Computed values

CdMg3S2Se2 (space group Cmm2, no. 35) by PBEsol (remark: doubtful) → hole mass (harmonic mean over directions) 0.477 m_e
NiCuAl (space group P3m1, no. 156), neutral antisite nickel on the copper sublattice (NiCu), 27-atom cell by PBEsol → mean outward shift of the defect site's first shell of neighbours -0.014 Å, largest shift of a host atom 0.029 Å
W2MoS3Se3 (space group Cm) by PET-OMat-S+D3(BJ) (machine-learned potential) (remark: without LO-TO splitting) → highest zone-center phonon 419 cm⁻¹
K2Au3 (space group Immm), (100) surface, 9.7 Å film by r2SCAN → density of states within about 0.2 eV of the Fermi level 0.159 states/eV per atom
Cu5Zn2 (space group R-3m, no. 166), (11-20) face, 5.3 Å film by PBE → density of states within about 0.2 eV of the Fermi level 0.320 states/eV per atom
YCl3 (space group C2/m) by LDA (remark: doubtful) → electron effective mass 1.17 electron masses
LiH (space group Fm-3m), (001) surface, 22.1 Å film by PBE0@PBE → electron affinity 1.18 eV
Lu3ScGa2Al2O12 (space group R3, no. 146) by r2SCAN → electron effective mass 0.46 electron masses
BaPbSn2O6 (space group I-42m, no. 121), (100) face, 8.8 Å film by PBE → mean distance to the nearest neighbour 2.154 Å, distance between the film's outermost nuclei 8.122 Å, shortest distance between two atoms 1.969 Å
AgCuIn4 (space group Cmme, no. 67) by PBEsol → volume 20.4 Å³ per atom
TaNO (space group C2/m), (001) surface, 12.8 Å film by SevenNet-0 (machine-learned potential) → surface energy 1.06 J/m²
MoAl5 (space group P6322, no. 182), neutral antisite aluminum on the molybdenum sublattice (AlMo), 48-atom cell by r2SCAN → mean outward shift of the defect site's first shell of neighbours 0.047 Å, largest shift of a host atom 0.078 Å
Pb4SSeTe2 (space group C2/m, no. 12), (010) face, 6.6 Å film by r2SCAN (remark: doubtful: it includes the strain energy of another functional's geometry) → surface energy 0.53 J/m²
GeSi2N4 (space group P21/m, no. 11), substitutional carbon on the nitrogen site (CN) (site 1 of 4), 12.5% C by PBE → lattice constant a 7.940 Å, lattice constant b 2.968 Å, lattice constant c 7.986 Å, mean distance from the doped site to its 3 nearest neighbours 1.879 Å, change in volume per atom 2.431 %
HfSSe (space group P3m1, no. 156), substitutional tellurium on the sulfur site (TeS) (site 3 of 3), 1 in 12 by PBE (remark: doubtful: it includes the strain energy of another functional's geometry) → substitution energy 1.16 eV
Al3InGa2N6 (space group P1, no. 1) by PW91 (remark: doubtful: it includes the strain energy of another functional's geometry) → formation energy -0.82 eV per atom
PdBiSb (space group P-1, no. 2), (001) face, 12.6 Å film by AM05 → work function 3.85 eV
AlCl3, Ge substituting for Al in a sheet, 12.5% Ge by HSE06+D3(BJ) → electron affinity 5.80 eV
Sb2Cl3I3 (space group P31m, no. 157) by PBE+D3(BJ) → electron effective mass 0.47 electron masses
Cd2Al5 (space group I4/mmm), Li substituting for Cd, 1 in 10 by PBEsol → density of states within about 0.4 eV of the Fermi level 0.372 states/eV per atom
ZrNbBSi (space group R3m), (11-20) surface, 6.8 Å film by RPBE → density of states within about 0.2 eV of the Fermi level 0.763 states/eV per atom
Ga4Al2N3P3 (space group P3m1), neutral P-on-N antisite (site 1 of 3), 36-atom cell, from the pure elements by PBE+D3 (remark: doubtful: it includes the strain energy of another functional's geometry) → formation energy 0.06 eV
WIrO4 (space group Cmmm), (010) surface, 6.7 Å film by PBE → density of states within about 0.2 eV of the Fermi level 0.806 states/eV per atom
In4Ga2P3Sb3 (space group Cm, no. 8) by PBE+rVV10L (remark: doubtful: it includes the strain energy of another functional's geometry) → formation energy -0.12 eV per atom
HAlSO, two-dimensional crystal by HSE06@PBE → ionization energy 6.37 eV
TiSi (space group Cmmm, no. 65), (010) face, 4.1 Å film by PBEsol → work function 3.72 eV
TaMoS2Se2 (space group P3m1, no. 156), substitutional chlorine on the sulfur site (ClS) (next to 3 Mo), under -1.5% of biaxial strain in the (0001) plane, 1 in 8 by rev-vdW-DF2 (remark: doubtful: it includes the strain energy of another functional's geometry) → substitution energy 0.57 eV
Bi3Sb3Se4Te5 (space group Cm, no. 8), two-dimensional crystal, 2 layers by r2SCAN+D3(BJ)-ATM (remark: doubtful) → ionization energy 5.01 eV
Sb4SeTe5 (space group P2/m), sheet, 1 layer by PBE+D3(BJ) → calculated smallest direct gap 0.859 eV
ZrNb2Mn8Al (space group P3m1, no. 156) by SevenNet-0 (machine-learned potential) → elastic constant C44 25.54 GPa, highest zone-centre vibration of the computed cell 278.3 cm⁻¹, energy of mixing from Zr3Mn8Al and Nb3Mn8Al in the P3m1 structure 9.473 meV/atom, Poisson's ratio (Hill average) 0.424, longitudinal speed of sound in a polycrystal 5.321 km/s, transverse speed of sound in a polycrystal 1.934 km/s
rock-salt PbSe, (110) face, 17.6 Å film by HSE06 → calculated band gap 1.35 eV; vs measured: bulk PbSe (NaCl type, Fm-3m): band gap = 0.26 eV (at L)
α-cristobalite SiO2, (001) face, 8.9 Å film by LDA (remark: doubtful: it includes the strain energy of another functional's geometry) → surface energy 2.17 J/m²; vs measured: SiO2 (phase not stated): mean surface energy = 0.287 J/m² (surface free energy in vacuo)